Simulation summary

Calculations on C in place of Si close to the boundary between the SiO$_2$ film and the 4H-SiC(1$\bar{1}$00) substrate (within a-SiO$_2$, 5.8 Å beyond interface 1, first shell of 4 O) with HISS (remark: one site in one model; includes a wider rearrangement of the stack; not converged with the cell's size; its depth differs with its charge; the same calculation in HSE06 missed its lab check) yield a defect level (+1/0) above E$_V$ of 4H-SiC of 0.52 eV.